Calculations on Li1 S4 Sb1 Zr1 [Imma] with DFT (r2SCAN) yield a magnitude of e²qQ/h at the Zr site of 15.4 MHz, a highest Zr NQR frequency of 4.62 MHz, a Sb-site Vzz of 3.33 ×10²¹ V/m², an EFG asymmetry (Sb) of 0.95, a magnitude of e²qQ/h at the Sb site of 43.8 MHz and a highest Sb NQR frequency of 11.7 MHz.

With DFT (r2SCAN), we obtain for Al1 La1 Pt4 Zn2 [R-3m] a magnitude of e²qQ/h at the Zn site of 14.5 MHz, a highest Zn NQR frequency of 4.36 MHz, an Al-site Vzz of -0.32 ×10²¹ V/m², an EFG asymmetry (Al) of 0.00, a magnitude of e²qQ/h at the Al site of 1.12 MHz and a highest Al NQR frequency of 0.337 MHz.

Calculations on Ba1 Cu1 Mg1 Te3 [Cmcm] with r²SCAN+rVV10 yield a magnitude of e²qQ/h at the Cu site of 4.83 MHz, a highest Cu NQR frequency of 2.42 MHz, a Mg-site Vzz of 0.26 ×10²¹ V/m², an EFG asymmetry (Mg) of 0.54, a magnitude of e²qQ/h at the Mg site of 1.23 MHz and a highest Mg NQR frequency of 0.350 MHz.

Calculations on LuCo6Ge6 [P6/mmm] with DFT (r2SCAN) yield a magnitude of e²qQ/h at the Co site of 20.2 MHz and a highest Co NQR frequency of 4.27 MHz.

Calculations on Al1 Au1 Pd1 [P-1] with DFT (r2SCAN) yield a magnitude of e²qQ/h at the Al site of 6.32 MHz and a highest Al NQR frequency of 1.70 MHz.

With DFT (r2SCAN), we obtain for Bi1 Cu1 Ge2 S6 [C2/c] a magnitude of e²qQ/h at the Cu site of 27.7 MHz, a highest Cu NQR frequency of 13.9 MHz, a Ge-site Vzz of -2.04 ×10²¹ V/m², an EFG asymmetry (Ge) of 0.62, a magnitude of e²qQ/h at the Ge site of 9.66 MHz and a highest Ge NQR frequency of 1.56 MHz.

Calculations on ordered In0.5Al0.5Se [I4/mcm] with r²SCAN+rVV10 yield a magnitude of e²qQ/h at the Al site of 1.33 MHz, a highest Al NQR frequency of 0.399 MHz, a Se-site Vzz of -3.96 ×10²¹ V/m² and an EFG asymmetry (Se) of 0.48.

With DFT (r2SCAN), we obtain for Ge2 Li1 Pd1 Th1 [I-4m2] a magnitude of e²qQ/h at the Th site of 804 MHz, a highest Th NQR frequency of 241 MHz, a Pd-site Vzz of -2.23 ×10²¹ V/m², an EFG asymmetry (Pd) of 0.00, a magnitude of e²qQ/h at the Pd site of 35.5 MHz and a highest Pd NQR frequency of 10.7 MHz.

Calculations on BaSr2LaPt [P4/mmm] with DFT (r2SCAN) yield a magnitude of e²qQ/h at the Sr site of 74.5 MHz, a highest Sr NQR frequency of 12.4 MHz, a La-site Vzz of -9.54 ×10²¹ V/m², an EFG asymmetry (La) of 0.00, a magnitude of e²qQ/h at the La site of 47.5 MHz and a highest La NQR frequency of 10.2 MHz.

With r²SCAN+rVV10, we obtain for RbSmS2 [R-3m] a magnitude of e²qQ/h at the S site of 0.025 MHz and a highest S NQR frequency of 0.013 MHz.

With DFT (r2SCAN), we obtain for B6 O18 Sc1 Sr6 Y1 [R-3] a magnitude of e²qQ/h at the B site of 2.63 MHz and a highest B NQR frequency of 1.33 MHz.

Calculations on Ga1 Pt1 Ta1 [P6_3/mmc] with DFT (r2SCAN) yield a magnitude of e²qQ/h at the Ga site of 34.4 MHz and a highest Ga NQR frequency of 17.2 MHz.